Computed values

rhombohedral CaSn$_{2}$Bi$_{2}$ in R$\bar{3}$m, under biaxial strain of -2% in the (10$\bar{1}$0) plane by HSE -> density of states N(E) averaged over approximately E$_{F}$ ± 0.2 eV 0.060 states/eV per atom, energy difference ΔE with respect to the unstrained lattice 5.630 meV/atom, mean in-plane stress (negative in compression) -1.440 GPa
orthorhombic Ir$_{3}$AgCu$_{2}$Al$_{2}$ in Pmmm by LDA -> density of states N(E) averaged over approximately E$_{F}$ ± 0.2 eV 0.412 states/eV per atom